Simulation summary

* Ga2InCdZn2 in P4mm: r2SCAN+D3(BJ)-ATM electronic density of states near the Fermi level (within about 0.4 eV) 0.342 states/eV per atom